{"formula": "monoclinic Ag9Ge2O8I", "sg": "C2/m, monoclinic", "xc": "DFT (r2SCAN)", "shear modulus μ [GPa]": 10.9, "elastic modulus [GPa]": 31.1, "Poisson ratio (ν)": 0.43, "density ρ [g/cm^3]": 6.86, "bulk modulus under hydrostatic loading [GPa]": 66.8, "universal anisotropy": 0.87}
{"formula": "orthorhombic Tl5GaS4", "sg": "Pmmn, orthorhombic", "xc": "r²SCAN+rVV10", "energy above the ground-state hull [meV/atom]": 51, "cohesion energy [eV atom⁻¹]": 3.22, "density ρ [g/cm^3]": 7.00, "E_form (SOC) [eV atom⁻¹]": -0.450}
{"formula": "BaPb2MnBr8", "sg": "P2/m", "xc": "r²SCAN+U+rVV10", "energy above the ground-state hull [meV/atom]": 83, "density ρ [g/cm^3]": 4.94, "E_form (SOC) [eV atom⁻¹]": -1.349}
{"formula": "orthorhombic NbCo2P", "sg": "Pnma, orthorhombic", "xc": "DFT (r2SCAN)", "V/N [Å^3/atom]": 12.1}